Calculated properties

r2SCAN+rVV10 gives the 3-cation-layer rutile (P42/mnm) SnO2(101) slab in vacuum (pristine surface) (remark: not checked against measurements) an average cation Bader charge in cation layer 1 from the surface (averaged over both surfaces) of 2.47 e and an average cation Bader charge in cation layer 2 from the surface (averaged over both surfaces) of 2.59 e.
r2SCAN+rVV10 gives I41/amd TiO2 (anatase) as a freestanding (100) slab 8 cation layers thick (2×1 slab model with a 72 Å² cross section, 4 NH3 added to each of its two faces) (remark: not checked against measurements) an average cation Bader charge in cation layer 1 from the surface (averaged over both surfaces) of 2.32 e, an average cation Bader charge in cation layer 2 from the surface (averaged over both surfaces) of 2.34 e, an average cation Bader charge in cation layer 3 from the surface (averaged over both surfaces) of 2.36 e and an average cation Bader charge in cation layer 4 from the surface (averaged over both surfaces) of 2.36 e.